Within r²SCAN+U+rVV10, Tl2InVCl6 (P-1) is found to have a me* (10° from [100]) of 2.1 m_e and an effective mass of electrons at an angle of 11° to the crystallographic b axis of 6.2 m_e.
Within r²SCAN+rVV10, Sn4BiSbTe2 (P2/m) is found to have a small-sphere absorption in water over the 400–700 nm range of 7.4 μm²/μm³ and a small-sphere absorption in water over the 700–1350 nm range of 2.3 μm²/μm³.
Within DFT (r2SCAN), AgTaWO6 (P-31c) is found to have a minimum W–O interatomic distance of 1.92 Å, a minimum Ta–O interatomic distance of 1.99 Å and a minimum Ag–O interatomic distance of 2.46 Å.
Within DFT (r2SCAN), HfRhZn2 (Pmmn) is found to have a mean Bader atomic volume of hafnium of 13.4 Å3, a mean Bader atomic volume of rhodium of 19.7 Å3 and a mean Bader atomic volume of zinc of 14.2 Å3.
Within DFT (r2SCAN), Ca2PdPt3Zn4 (P-4m2) is found to have an unscreened plasma energy of the conduction electrons of 4.24 eV, a minimum unscreened plasma energy over polarizations of 3.79 eV, a ħω of the lowest plasmon of 10.10 eV, a plasmonic figure of merit −ε′/ε″ at 633 nm of 0.49, a total solar absorptance of an opaque surface of 35 % and a luminous transmittance T_lum for a 10 nm thin film of 27 %.
Within DFT (r2SCAN), Ba3In2MoO9 (Immm) is found to have a bulk modulus B0 of 140 GPa.
BaTaNbS6 (P3) was studied in r²SCAN+rVV10, where its electric field gradient Vzz at Ba equals 8.16 ×10²¹ V/m², its asymmetry parameter of the electric field gradient at Ba equals 0.00, its Ba quadrupolar coupling constant CQ (absolute value) equals 46.6 MHz, its position of the highest-frequency peak in the barium NQR spectrum equals 23.3 MHz, its electric field gradient Vzz at Ta equals -15.6 ×10²¹ V/m² and its asymmetry parameter of the electric field gradient at Ta equals 0.00.
Rb2KSbS4 (I-42m) was studied in r²SCAN+rVV10, where its rubidium 4p occupation number per atom equals 6.0, its occupied Rb 4p band center relative to the valence band maximum equals -9.76 eV, its potassium 3p occupation number per atom equals 6.0, its occupied K 3p band center relative to the valence band maximum equals -12.61 eV, its antimony 5s occupation number per atom equals 1.3 and its occupied Sb 5s band center relative to the valence band maximum equals -9.90 eV.